DFT results

- the aqueous cleavage of the Ge-O bond of Ge(OH)3-OGe(OH)3 (a cluster model of GeO2) by HF2⁻, 6 further explicit waters, etchant at 1 mol/L, associative path: r²SCAN-D4/SMD//B3LYP-D4 (remark: this method missed its lab check) ΔG(separated reactants → reactant complex) at 25 °C -4.6 kJ/mol, Gibbs free energy of the first transition state (Ge-F bond formation) relative to the separated reactants at 25 °C 8.6 kJ/mol, G(first intermediate, adduct) − G(separated reactants) at 25 °C -9.2 kJ/mol, Gibbs free energy of the second transition state (H transfer) relative to the separated reactants at 25 °C -2.3 kJ/mol, G$_{rel}$ of intermediate 2 (adduct, 25 °C, reference: reactants at infinite separation) 2.0 kJ/mol, free energy of the product complex with respect to the isolated reactants at 25 °C -30.5 kJ/mol
- F⁻-induced In–O bond scission in the In$_2$O$_3$ model cluster In(OH)F(H$_2$O)-OIn(OH)$_2$(H$_2$O) in water, with 3 extra explicit water molecules and 1 M etchant, route where the new group first attaches to the metal: ωB97M-V/SMD//B3LYP-D4 (remark: this method missed its lab check; includes the metal's uptake of water; the metal may hold too few waters; forms with a further bridge, which can be much lower, were left out) ΔG(separated reactants → reactant complex) at 25 °C -51.5 kJ/mol, free energy of the product complex with respect to the isolated reactants at 25 °C -28.1 kJ/mol
- aqueous cleavage of the Si-O bond of Si(C(CH3)3)(CH3)2-OSiH3 (a cluster model of a silylated oxide or low-k film) by water, direct mechanism in pure water, no adduct, 3 extra explicit H2O: LC-ωPBE-D3(BJ)/SMD//B3LYP-D4 (remark: this method missed its lab check) ΔG(separated reactants → reactant complex) at 25 °C 18.5 kJ/mol, ΔG$_{TS}$ vs. isolated reactants (Si–O formation + Si–O scission + 4 H transfers, T = 25 °C) 164.1 kJ/mol, free energy of the product complex with respect to the isolated reactants at 25 °C 28.3 kJ/mol
- HF-induced Si-Br cleavage in Si(SiH$_3$)$_3$-Br (halogen-etched Si cluster model, aqueous), associative pathway, 4 additional explicit waters, etchant concentration 1 mol/L: ωB97M-V/SMD//B3LYP-D4 (remark: this method missed its lab check) ΔG(separated reactants → reactant complex) at 25 °C 29.7 kJ/mol, ΔG(separated reactants → intermediate adduct) at 25 °C -7.0 kJ/mol, free energy of the product complex with respect to the isolated reactants at 25 °C -24.4 kJ/mol
- F⁻-induced Ge–O bond scission in the GeO$_2$ model cluster Ge(OH)$_3$-OGe(OH)$_3$ in water, associative pathway, 6 additional explicit waters, etchant concentration 1 mol/L: ωB97M-V/C-PCM//B3LYP-D4 (remark: this method missed its lab check) ΔG(separated reactants → reactant complex) at 25 °C -10.9 kJ/mol, Gibbs free energy of the first transition state (Ge-F bond formation) relative to the separated reactants at 25 °C 2.2 kJ/mol, ΔG(separated reactants → intermediate adduct) at 25 °C -30.9 kJ/mol, free energy of the second transition state (Ge–O bond breaking) relative to the isolated reactants at 25 °C 24.8 kJ/mol, free energy of the product complex with respect to the isolated reactants at 25 °C -8.3 kJ/mol
- aqueous reaction Si(NH$_2$)$_3$-NH$_2$ + F⁻ (Si–N cleavage, SiN_x cluster model), associative pathway, 2 additional explicit waters, etchant concentration 1 mol/L: r²SCAN-D4/SMD//B3LYP-D4 (remark: this method missed its lab check) ΔG(separated reactants → reactant complex) at 25 °C 23.6 kJ/mol, Gibbs free energy of the first transition state (Si-F bond formation) relative to the separated reactants at 25 °C 61.7 kJ/mol, G(first intermediate, adduct) − G(separated reactants) at 25 °C 37.5 kJ/mol, Gibbs free energy of the second transition state (H transfer) relative to the separated reactants at 25 °C 32.0 kJ/mol, G$_{rel}$ of intermediate 2 (adduct, 25 °C, reference: reactants at infinite separation) 28.3 kJ/mol, Gibbs free energy of TS3 (Si-N bond cleavage) relative to the separated reactants at 25 °C 55.0 kJ/mol
- aqueous-phase scission of the aluminum–oxygen bond in AlF$_2$(H$_2$O)-OAl(OH)$_2$(H$_2$O) (a molecular model for Al$_2$O$_3$) by the OH⁻ ion, 3 extra explicit H2O, [etchant] = 1 M, hydrolysis pathway: ωB97M-V/SMD//B3LYP-D4 (remark: this method missed its lab check; includes the metal's uptake of water; the metal may hold too few waters; forms with a further bridge, which can be much lower, were left out) ΔG(separated reactants → reactant complex) at 25 °C -65.0 kJ/mol
- the aqueous cleavage of the Si-H bond of SiH2(SiH3)-H (a cluster model of silicon) by HF2⁻ with NH4⁺, 3 further explicit waters, etchant at 1 mol/L, its parts already together, associative path: ωB97M-V/C-PCM//B3LYP-D4 (remark: this method missed its lab check) ΔG(separated reactants → reactant complex) at 25 °C 38.9 kJ/mol, Gibbs energy of activation for TS1 measured from the separated reactants (Si-F formation and H transfer, 25 °C) 78.6 kJ/mol, ΔG(separated reactants → intermediate adduct) at 25 °C 74.0 kJ/mol, Gibbs free energy ΔG at 25 °C of the second transition state, in which the Si–H bond breaks and hydrogen is transferred, referenced to infinitely separated reactants 77.6 kJ/mol, free energy of the product complex with respect to the isolated reactants at 25 °C -52.7 kJ/mol